When Cd6TiO8 in Fm-3m (at 4 GPa) is calculated with HSE06, the mean electron effective mass is 0.24 m_e.
When LaInGeN2O2 in P3m1 is calculated with HSE06, the mean electron effective mass is 0.34 m_e.
When Cu2SiSeS2 in Cc is calculated with r2SCAN, the mean electron effective mass is 0.22 m_e.
When CBrN in I4mm is calculated with optB88-vdW, the mean electron effective mass is 0.73 m_e.
When C22H14N2 in P21/c (at 4 GPa) is calculated with non-SCC DFTB+LJ (tight binding) (remark: doubtful), the mean electron effective mass is 5.05 m_e.
We ran LDA on KTaO3 in Pm-3m and found that its mean electron effective mass is 0.38 m_e. In the lab, KTaO3 (Pm-3m) shows an electron mass of 0.8 m_e (perovskite, density-of-states, Seebeck coefficient).
We ran PBEsol on GeSi2O6 in C222 (-0.8% biaxial strain in the (001) plane) and found that its mean electron effective mass is 0.54 m_e.
When Sr4Hf3O10 in I4/mmm (+1% biaxial strain in the (110) plane, other dimensions held) is calculated with r2SCAN, the mean electron effective mass is 0.52 m_e.
We ran LDA on CdGeO3 in R-3c (at 20 GPa) and found that its mean electron effective mass is 0.22 m_e.
We ran r2SCAN on Ba3As2Sb in P-62m and found that its mean electron effective mass is 0.28 m_e.
When TiMnO4 in P21/c (+2% biaxial strain in the (001) plane) is calculated with PBEsol, the mean electron effective mass is 0.59 m_e.
When PbSnS2 in Amm2 (-0.5% biaxial strain in the (001) plane) is calculated with rSCAN, the mean electron effective mass is 0.22 m_e.
When Cs3AsS4 in I-43m is calculated with r2SCAN (remark: doubtful), the mean electron effective mass is 0.74 m_e.
We ran r2SCAN on Rb2ZnSnTe4 in I-42m and found that its mean electron effective mass is 0.36 m_e.
When RbKAgP in P21/m is calculated with MVS, the mean electron effective mass is 0.42 m_e.
We ran PBEsol on Ruddlesden-Popper Ba2SnO4 (-1% uniaxial strain along [110]) and found that its mean electron effective mass is 0.38 m_e.
When SeS in P1 (+1% biaxial strain in the (001) plane) is calculated with rev-vdW-DF2 (remark: doubtful: it relaxed to a cell whose proportions differ from the given one's by over 8%), the mean electron effective mass is 0.28 m_e.
When LiSb3O4Cl2 in Amm2 is calculated with PBEsol (remark: doubtful), the mean electron effective mass is 0.56 m_e.
We ran PBEsol on MgAg2HfSe4 in I-4 and found that its mean electron effective mass is 0.37 m_e.
When Sr2NbN3 in C2/c (-1% biaxial strain in the (001) plane) is calculated with r2SCAN, the mean electron effective mass is 0.95 m_e.
When PbZrO3 in R-3 (+0.5% uniaxial strain along [0001]) is calculated with PBEsol (remark: doubtful: it relaxed to a cell whose proportions differ from the given one's by over 8%), the mean electron effective mass is 0.96 m_e.
We ran r2SCAN on LiCa2AgCl6 in R3 (at 0.5 GPa) and found that its mean electron effective mass is 0.53 m_e.
We ran sX-LDA on Ba2ZnO3 in P-3m1 and found that its mean electron effective mass is 0.63 m_e.
We ran r2SCAN on In2Al6As7P in P3m1 and found that its mean electron effective mass is 0.33 m_e.